{"formula": "Sn₂NiF₆", "sg": "P3̄", "case": "nanosheet, 1 layer", "xc": "rVV10", "magnetic moment per atom [μB/atom]": 0.22}
{"formula": "BSF", "sg": "Amm2", "case": "neutral lithium in an interstitial position (Liᵢ), 24-atom cell", "xc": "DD-r²SCANH", "calculated widest gap in the density of states around E_F [eV]": 3.585, "calculated energy separation between the highest filled and lowest empty states [eV]": 0.000}
{"formula": "wadsleyite-type Zn₂SiO₄", "case": "cadmium incorporated on the zinc sublattice (Cd_Zn) (site 2 of 3), 1 in 8", "xc": "DFT (r2SCAN)", "unit-cell edge length a [Å]": 5.788, "lattice parameter b [Å]": 11.57, "lattice parameter c [Å]": 8.485, "average distance from the dopant site to its 6 nearest neighbors [Å]": 2.241, "volumetric strain based on volume per atom [%]": 2.730}
{"formula": "LiBa3Nb2O9", "sg": "P-3m1", "case": "neutral Ba vacancy (site 1 of 2), 45-atom cell", "xc": "DFT (r2SCAN)", "average outward displacement of the defect's nearest neighbors [Å]": 0.082, "max. displacement of host atoms [Å]": 0.128}